First-principles data

wurtzite BeO containing 41.7 at.% magnesium relative to total cations, zero external stress, single Be28Mg20O48 SQS cell, lowest-lying free (unconstrained) switching path found, 48-f.u. cell; HSE06 on r2SCAN+rVV10 geometries (remark: the saddle is unconfirmed); computed E_gap (at the transition state): 6.1 eV